- interstitial F in amorphous InGaZnO4 of low density (5.24 g/cm³), mean over sites, Fermi level at the conduction band minimum, against ½F2: HSE06 (relaxed in HSE06) (remark: a learned potential made the glass; not checked against measurements) formation energy (charge -1) -3.30 eV
- (101) face of alpha-cristobalite SiO₂ carrying 4.9 hydroxyls per square nanometre as single silanols, surface O atom (bonded to H and Si, and to Sn of the adsorbate; donating an H bond to O; 0.1 Å below the adsorbate-free surface's top heavy atom) beside the adsorbed product of the step Sn-O-H* + Hf(NMe2)4 → Sn-O-Hf(NMe2)3* + HNMe2 (earlier: SnCl4 binds at O-H and loses Cl as HCl, then H2O replaces the grafted group's Cl with OH, releasing HCl (three times)), coverage 0.61 per nm²: PBEsol ΔSCF on r²SCAN+rVV10 geometries (remark: its lab check passed, but had no case like this; the product may have lower forms) core-level O 1s binding energy (from the vacuum level of the adsorbate-free surface, calibrated to one measured line) 539.24 eV, core-level O 1s binding-energy shift (relative to the substrate's own line) 1.29 eV